Calculated properties

| crystal | symmetry | system | functional | remark | result |
|---|---|---|---|---|---|
| AgIn | Pm | -0.8% biaxial strain in the (001) plane | SevenNet-l3i5 (machine-learned potential) | - | cell volume per atom 21.5 A^3/atom |
| InHF2 | P4/mmm | - | GW (G0W0 from PBE) | - | computed VBM–CBM gap 3.47 eV |
| ordered CdS0.5Se0.5 | Cm | +0.5% biaxial strain in the (100) plane | PBE | - | largest Se–ligand distance in the first coordination shell 2.680 Å; strain component in the direction normal to (100) -0.569 % |
| BaFe2P2I2 | Immm | no spin | PBE | doubtful: it includes the strain energy of another functional's geometry | relative energy vs. the run started from ferromagnetic order 193.7 meV per Fe atom |
| NbS2Cl2 | C2/m | -2.4% uniaxial strain along [100] | LDA | - | E_strained − E_unstrained 2.696 meV/atom; σ_uniaxial (tensile > 0) -1.887 GPa |
| Co3Ge2 | P-6m2 | - | CHGNet 0.3.0 (machine-learned potential) | - | cell volume per atom 12.9 A^3/atom |
| ordered Sn0.125Ge0.75Si0.125 | Cm | -1.5% biaxial strain in the (001) plane | PBEsol | - | largest Sn–ligand distance in the first coordination shell 2.593 Å; strain component in the direction normal to (001) 1.027 % |
| CoNi2Si6 | I4/mmm | - | PBEsol | - | cell volume per atom 12.8 A^3/atom |